DFT results

Task: estimate the r2SCAN-D4//ωB97X-D3(BJ) result for gaseous AlEt2Cl (name: chlorodiethylaluminium).
Answer: IE_ad 8.46 eV

Q: What does r2SCAN with half a core hole give for an O atom (neighbours Ga at 1.85 Å (which has 4 O), Ga at 1.88 Å (4 O), Ga at 1.93 Å (4 O)) in amorphous InGaZnO4 of low density (5.53 g/cm³) (defect-free, quenched sample 3, 1 eV broadening, energy scale calibrated to ZnO's measured peak) (remark: such values missed their lab check; a learned potential made the glass)?
A: The rising-edge energy at 0.25 Mb in the O K-edge absorption spectrum is 532.77 eV, the center of gravity of the O K-edge absorption from 528 to 548 eV is 539.43 eV, the E_peak (O K-edge XAS, peak 1 of 3) is 534.3 eV, the O K-edge XAS peak position (peak 2 of 3) is 536.8 eV and the O K-edge absorption peak energy (3rd of 3 peaks) is 539.3 eV.

Q: What does hybrid DFT (HSE06) give for a near-interface V_N in a pseudomorphic Al₀.₂₅Ga₀.₇₅N/GaN(0001) heterostructure (1.6 Å into the Al0.25Ga0.75N from interface 2, the N face, (000-1), of GaN against Al0.25Ga0.75N, at a site bonded to 1 Al + 3 Ga) (remark: one site in one model; a metastable level; this method missed its lab check)?
A: The thermodynamic charge transition level ε(+3/+2) referenced to the GaN valence band maximum is 0.50 eV, the E_CBM(GaN) − ε(+3/+2) is 2.72 eV, the thermodynamic charge transition level ε(+3/+2) referenced to the Al₀.₂₅Ga₀.₇₅N valence band maximum is 0.72 eV, the E_CBM(Al₀.₂₅Ga₀.₇₅N) − ε(+3/+2) is 2.99 eV, the thermodynamic charge transition level ε(+2/+1) referenced to the GaN valence band maximum is 0.39 eV and the E_CBM(GaN) − ε(+2/+1) is 2.82 eV.

Q: What does hybrid DFT (HSE06) give for a vacancy on the N sublattice in alpha-GaN (charge 0, spin 1/2, about Cs symmetry, nucleus: Ga with 4 N at 1.94 to 1.95 Å, 3.2 Å from the atom with the most spin) (remark: the isotropic part lacks core polarization)?
A: The smallest-magnitude principal value of the ⁶⁹Ga hyperfine tensor is 62.4 MHz, the ⁶⁹Ga principal hyperfine coupling constant (second largest in magnitude) is 62.5 MHz and the largest-magnitude principal value of the ⁶⁹Ga hyperfine tensor is 75.4 MHz.